First-principles data

## Li8P2Se (space group Immm)
DFT (r2SCAN) results
nearest-neighbour spacing d(Li–Li): 2.46 angstrom
closest Li–P contact distance: 2.52 angstrom
closest Li–Se contact distance: 2.57 angstrom

## radium iron oxide (Ra3Fe2O8) (space group R-3m)
r²SCAN+U results
closest Fe–O contact distance: 1.71 angstrom
closest Ra–O contact distance: 2.69 angstrom